Simulation summary

[r²SCAN] Zn₅Ga₁₆Sn₃Sb₂₄ [P2]: volume = 29 Å³ per atom
[r²SCAN+U] MnSc2O4 [Fd-3m], (311) surface: surface energy per unit area = 1.5 J/m^2
[r²SCAN] MgTiOsIr(110) surface [F4̄3m]: surface energy per unit area = 2.3 J/m^2
[r²SCAN] Li₂Pd₅H₃ [I4/mmm]: D_calc = 8.43 g cm⁻³, cohesive energy (E_coh) = 3.27 eV/atom, density of states at the Fermi energy = 0.502 per eV per atom
[r²SCAN] Mn2FeAl4Si2 [I4/mmm], (110) surface, no spin: work function Φ = 4.4 eV
[r²SCAN] Rb₂MgSnO₄(123) surface [I4̄] (remark: may be polar): surface energy per unit area = 1.0 J/m^2
[r²SCAN] Ni₆V₂O₉(12̄0) surface [P1̄]: surface energy per unit area = 1.1 J/m^2
[r²SCAN+rVV10] Hg₁₁MoTe₄S₈ [P1]: largest atomic magnetic moment = 1.56 μB, μ0M = 0.00 T, absolute spin polarisation at the Fermi level = 0.00 %, min(E_non-FM) − EFM = -8 meV per magnetic atom
[r²SCAN+rVV10] Rb12K12AgO6Cl11 [C2], (130) surface (remark: perhaps lowered by a distortion): surface energy per unit area = 0.2 J/m^2
[r²SCAN+rVV10] Rh₂Ge₃Te₃(100) surface [P1̄]: surface energy per unit area = 0.7 J/m^2
[r²SCAN] K₄Ti₇O₁₄ [P2₁]: formation energy per atom = -3.0 eV/atom
[r²SCAN+rVV10] Ba₇Ti₈O₂₄ [Pm3̄m]: D_calc = 5.73 g cm⁻³, cohesive energy (E_coh) = 6.47 eV/atom, density of states at the Fermi energy = 0.318 per eV per atom
[r²SCAN] La₆Rh₅(103) surface [Pnnm]: surface energy per unit area = 1.0 J/m^2
[r²SCAN] V₄CdC₂ [P3̄m1], face: (1 0 5): contribution of {105} to the surface area of the equilibrium crystal shape (ECS) = 29 %
[r²SCAN] Hf₃OsSi₃ [Cmcm]: magnetic moment = 0.0 Bohr magnetons per atom
[r²SCAN] Zn₄PSe₂I [I4̄2m]: formation energy per atom = -0.6 eV/atom
[r²SCAN] HgBe₂Te₃ [I4̄m2]: D_calc = 6.28 g cm⁻³, energy relative to the most stable decomposition products = 52 meV/atom, cohesive energy (E_coh) = 2.80 eV/atom
[r²SCAN] potarite (PdHg) [P4/mmm], (211) surface: surface energy per unit area = 0.9 J/m^2
[r²SCAN] HfTiO₄ [P2₁/c]: magnetic moment = 0.0 Bohr magnetons per atom
[r²SCAN] Bi₂GeTeO₈ [C2]: D_calc = 7.94 g cm⁻³, energy relative to the most stable decomposition products = 40 meV/atom, cohesive energy (E_coh) = 4.15 eV/atom
[HSE] BeSi₄O₉ [Aem2]: minimum direct CB1–CB2 splitting near the CBM (HSE06, up to 5 eV) = 1.06 eV
[r²SCAN+D4] Ta₂CN₂H₂ [R3̄m]: shear modulus G = 79 GPa, tensile modulus = 188 GPa
[HSE] ZnAlSbTe [R3m]: theoretical direct band gap = 2.05 eV, theoretical fundamental gap including spin–orbit effects = 1.81 eV
[r²SCAN+rVV10] orthorhombic CsSnBr₃(111) surface: surface energy per unit area = 0.2 J/m^2
[DD-r²SCANH with spin-orbit coupling] K₃TlSnO₂F₄ [Aea2]: theoretical VBM–CBM gap = 5.8 eV
[G0W0@r²SCAN] orthorhombic BeSiN₂, start: r²SCAN: minimum over k of Ec(k) − Ev(k) in r2SCAN-based G0W0 = 7.58 eV, ΔEg (direct minus fundamental, G0W0 from r²SCAN) = 0.18 eV
[r²SCAN] Ti₄Ge₃(211) surface [I4̄3d]: surface energy per unit area = 1.9 J/m^2
[r²SCAN] AcAlO₃ [Pm3̄m]: formation energy per atom = -3.6 eV/atom
[GGA-PBEsol] Ba₂Bi(110) surface [I4/mmm] (remark: perhaps lowered by a distortion): surface energy per unit area = 0.4 J/m^2
[HSE06+D3] Nd2Se3 [Pnma]: volume = 25 Å³ per atom
[r²SCAN] Gd₂O₂(CO₃) [Cmcm]: largest atomic magnetic moment = 6.87 μB, μ0M = 0.00 T, min(E_non-FM) − EFM = -3 meV per magnetic atom
[HSE] GaAlAs2 [Pna21]: theoretical VBM–CBM gap = 2.0 eV